Calculated properties

We ran DFT-LDA on Ni2PtTi [P4/mmm] and found that its DOS within ~0.2 eV of E_F is 0.320 states/eV per atom and its mean carrier speed at the Fermi energy is 2.445 10⁵ m/s. We ran TM on MoSi [Pm-3m] and found that its DOS within ~0.2 eV of E_F is 1.171 states/eV per atom and its mean carrier speed at the Fermi energy is 4.356 10⁵ m/s. We ran PBEsol+SOC on CuPd2Y3 [P4/mmm] and found that its DOS within ~0.2 eV of E_F is 0.613 states/eV per atom. When La2NiSb [Amm2] is calculated with r2SCAN+rVV10, the DOS within ~0.2 eV of E_F is 0.882 states/eV per atom and the mean carrier speed at the Fermi energy is 2.247 10⁵ m/s. We ran r2SCAN meta-GGA on LiO8 [Cm] (remark: doubtful: the cells may differ in a second way, such as a distortion that only some of them made, so their differences needn't come from the stated change) and found that its DOS within ~0.2 eV of E_F is 0.269 states/eV per atom. We ran DFT-LDA on GeHfP [P4/nmm] and found that its DOS within ~0.2 eV of E_F is 0.325 states/eV per atom. We ran r2SCAN meta-GGA on L12 NbRu3 and found that its DOS within ~0.2 eV of E_F is 1.032 states/eV per atom and its mean carrier speed at the Fermi energy is 5.146 10⁵ m/s. When Sr2PdAl [R3m] is calculated with WC, the DOS within ~0.2 eV of E_F is 0.809 states/eV per atom and the mean carrier speed at the Fermi energy is 4.134 10⁵ m/s. We ran r2SCAN+D4 on CuO4Sr2Zn [P4/mmm] ((001) biaxial strain, ε = -1%) and found that its DOS within ~0.2 eV of E_F is 0.095 states/eV per atom, its E_strained − E_unstrained is 2.216 meV/atom and its avg. in-plane stress (+ = tension) is -2.317 GPa. When AgNSnSr2 [P4/mmm] is calculated with DFT-LDA, the DOS within ~0.2 eV of E_F is 0.508 states/eV per atom. We ran MS1 on NiPdSb [F-43m] (keeping the AuNiSb lattice) and found that its DOS within ~0.2 eV of E_F is 0.678 states/eV per atom, its mean carrier speed at the Fermi energy is 6.440 10⁵ m/s and its largest single-site spin moment (m_max) is 0.000 μB. We ran r2SCAN meta-GGA on PdNiGe [P4/nmm] (-1.5% biaxial strain in the (110) plane) and found that its DOS within ~0.2 eV of E_F is 0.162 states/eV per atom, its E_strained − E_unstrained is 6.304 meV/atom and its avg. in-plane stress (+ = tension) is -5.107 GPa. We ran v2-sregTM on Ca2NiRhZn [Imm2] (P = 6 GPa) and found that its DOS within ~0.2 eV of E_F is 0.422 states/eV per atom. When B3V [C2/m] is calculated with r2SCAN meta-GGA, the DOS within ~0.2 eV of E_F is 0.174 states/eV per atom. When AsC2Hf4Sn [P-6m2] is calculated with rSCAN, the DOS within ~0.2 eV of E_F is 0.246 states/eV per atom. We ran HSE06 hybrid DFT on SiWZr [Fmmm] and found that its DOS within ~0.2 eV of E_F is 0.500 states/eV per atom.